DFT results

We ran B1WC on ScKTe2 (P-3m1) (on the lattice of ScAgTe2) and found that its theoretical electronic band gap is 1.37 eV.
We ran rVV10 on monoclinic titanium tin sulfide TiSn₂S₆ (C2/m) (remark: doubtful: the gap is so narrow that the bands may be crossed or inverted) and found that its theoretical electronic band gap is 0.02 eV.
When rhombohedral CaGeIn₄Se₈ (R3m) (on the lattice of CaGeIn4S8) is calculated with HSE06 (remark: doubtful: a control may not isolate what it is meant to, or may not be quite as described), the theoretical electronic band gap is 0.28 eV.
We ran DD-RSH-CAM on tetragonal indium monophosphide (P4₂/mnm) and found that its theoretical electronic band gap is 1.39 eV. As measured, InP (cubic (-43m), F-43m) has a band gap of 1.35 eV.
When Cs2LiInI4 (P2/m) is calculated with CAM-B3LYP, the theoretical electronic band gap is 5.89 eV.
We ran LDA+SOC on trigonal Re₂S₂SeTe (P3m1) and found that its theoretical electronic band gap is 0.00 eV.
We ran HSE06 on Ta2O5 (Cmmm) (+1.2% shear strain between [100] and [010]) and found that its theoretical electronic band gap is 3.63 eV. In experiments on unstrained Ta2O5 (phase not stated), the band gap is 4.0 eV (approximate).
We ran HSE06 on monoclinic diindium trioxide (C2/m) (+1.5% uniaxial strain along [100]) and found that its theoretical electronic band gap is 2.06 eV. When unstrained In2O3 (cubic bixbyite, Ia-3) is measured, the band gap is 2.9 eV (indirect).